Calculated properties

According to r2SCAN molecular dynamics, a primary knock-on boron atom in boron nitride (BN) (hexagonal BN structure, bonded to 3 N, 192-atom cell at 0 K, at r2SCAN+rVV10's lattice, kicked about 3° off [11-20], 33° from pointing at a bonded neighbour, on a line that passes 0.1 Å from the B atom 2.5 Å ahead) has a max. KE of any other atom (E_PKA = 35.7 eV) of 5.8 eV, a max. KE of any other atom (E_PKA = 42.8 eV) of 8.5 eV, a max. KE of any other atom (E_PKA = 51.4 eV) of 13.2 eV, a max. KE of any other atom (E_PKA = 61.6 eV) of 19.6 eV, a max. KE of any other atom (E_PKA = 74 eV) of 27.1 eV and a max. KE of any other atom (E_PKA = 81 eV) of 32.0 eV. According to r2SCAN molecular dynamics, a primary knock-on gallium atom in gallium antimonide (GaSb) in No. 216 (144-atom simulation box at 0 K, 4 bonded Sb neighbours, impulse along [0.27 -0.77 1] at 48° to the direction towards one of them, Ga atom 4.2 Å forward along the recoil axis and 1.1 Å off it) has a max. KE of any other atom (E_PKA = 6.91 eV) of 1.2 eV, a max. KE of any other atom (E_PKA = 7.57 eV) of 0.7 eV and a max. KE of any other atom (E_PKA = 8.29 eV) of 0.8 eV.